Computed values

SnGe6 in Imm2, As substituting for Ge (site 2 of 7), 1 in 24 by r2SCAN+rVV10 => density of states within about 0.4 eV of the Fermi energy 0.150 states/eV per atom
Nb6Mo5Ru in Immm by DFT-HSE06 => calculated bandgap energy 0.00 eV
Pt3Ag in I4/mmm, Zn substituting for Ag, 1 in 8 by DFT-r2SCAN => density of states within about 0.4 eV of the Fermi energy 1.000 states/eV per atom
CsCl-type RuV, Pt_{V}, 1 in 16 by r2SCAN-L (remark: doubtful: it includes the strain energy of another functional's geometry) => substitution energy E_sub -0.40 eV
CaMg2Zn9 in C2/m, (100) surface, 4.2 Å film by HSEsol (remark: doubtful) => density of states within about 0.2 eV of the Fermi energy 0.375 states/eV per atom
eta2-CuAl in #12, Hg_{Al} (next to 3 Al and 8 Cu), 5% Hg by mBEEF => density of states within about 0.4 eV of the Fermi energy 0.214 states/eV per atom
RhIr₂W in #38, neutral Rh_{W} (site 2 of 2), 32-atom cell by rMS-RPBEl => density of states within about 0.4 eV of the Fermi energy 0.738 states/eV per atom
VWS₃Se in #156, I_{S} (site 1 of 6), 1 in 18 by r2SCAN+D3(BJ) => density of states within about 0.4 eV of the Fermi energy 0.272 states/eV per atom, spin polarization near E_F -42.98 %, total spin moment m_s of the cell 5.004 μ_B, max. atomic spin moment m_s 0.844 μ_B
TiMnF₆ (001) surface in #225, 7.9 Å film by DFT-PBEsol => max. atomic spin moment m_s 4.216 μ_B
Zn2ZrGe2 in Cmcm by PET-OMAD-S (machine-learned potential) => ΔH_f -0.42 eV/atom
CuC₄N₂H₄Cl₂ in #12, ultrathin sheet, 1 layer by rVV10 => VBM depth below vacuum 5.71 eV
Zr₃S₅Te, ultrathin sheet by DFT-r2SCAN => cell parameter a 6.487 angstrom, thickness between the outermost atoms 3.304 angstrom
Ti₂ZrScP₂ (100) surface in #107, 3.7 Å film by N12 (remark: doubtful: it includes the strain energy of another functional's geometry) => surface energy σ 2.12 J m⁻²
AgZrMg in #129 by EAM (force field) (remark: doubtful: it relaxed to a cell whose proportions differ from the given one's by over 8%) => isotropic shear modulus μ (Hill approximation) 18.49 GPa, Young's modulus (Voigt–Reuss–Hill average) 50.90 GPa, elastic stiffness constant C11 73.21 GPa, elastic stiffness constant C12 69.63 GPa, elastic stiffness constant C13 65.97 GPa, elastic stiffness constant C33 69.64 GPa
PtNi₂F₈ (100) surface in #12, 9.2 Å film by PET-OMat-S (machine-learned potential) (remark: not the ground state) => surface energy σ 0.53 J m⁻²
Rh₉MoTa₂ in #123, neutral Mo_{Ta}, 48-atom cell by r2SCAN+SOC => density of states within about 0.4 eV of the Fermi energy 0.622 states/eV per atom